DFT results

| Compound | Case | Functional | Remark | O K-edge XANES peak height (absolute cross section, peak 1 of 2) [Mb] | O K-edge absorption cross section at the 2nd of 2 peaks [Mb] |
|---|---|---|---|---|---|
| InGaZnO4 in the amorphous phase | O atom (neighbours Ga at 1.85 Å (which has 4 O), Zn at 1.94 Å (4 O), Ga at 1.95 Å (5 O)), defect-free, quenched sample 8, 1 eV broadening, energy scale calibrated to ZnO's measured peak | r2SCAN with half a core hole | not checked against measurements; a learned potential made the glass | 1.31 | 1.17 |